Simulation summary

Formula  Functional  Remark  Result
BHCl2* → BCl2* + H* on Mo(321)  harmonic transition-state theory on rev-vdW-DF2  this method missed its lab check on barriers; a reactant or product has no intact minimum  log10(kf/s⁻¹) at 200 °C 8.0; log10(kf/s⁻¹) at 300 °C 9.0; log10(kf/s⁻¹) at 400 °C 9.7; log10 of the reactive uptake coefficient per gas-surface collision at T = 300 °C 0.0
CH3CNHCH* → CH3CNHC* + H* on Ru(0001)  harmonic transition-state theory on RPBE//rev-vdW-DF2  -  log10(kf/s⁻¹) at 200 °C 7.4; log10(kf/s⁻¹) at 300 °C 8.4; log10(kf/s⁻¹) at 400 °C 9.1; log10 of the reverse rate coefficient in s⁻¹ per surface site at 300 °C, for unit coverages of the reacting species 7.2
dissociation step *CH2CCCHCHCHCO → *CH2CCCHCHCH + *CO on the (211) facet of Rh  harmonic transition-state theory on RPBE//rev-vdW-DF2  -  log10(kf/s⁻¹) at 200 °C 7.3; log10(kf/s⁻¹) at 300 °C 8.4; log10(kf/s⁻¹) at 400 °C 9.2; log10 of the reverse rate coefficient in s⁻¹ per surface site at 300 °C, for unit coverages of the reacting species 0.3
dissociation step *CHCHO → *HCO + *CH on the (111) facet of Ir  harmonic transition-state theory on rev-vdW-DF2  this method missed its lab check on barriers  log10(kf/s⁻¹) at 200 °C 7.0; log10(kf/s⁻¹) at 300 °C 8.1; log10(kf/s⁻¹) at 400 °C 8.8; log10 of the reverse rate coefficient in s⁻¹ per surface site at 300 °C, for unit coverages of the reacting species 3.7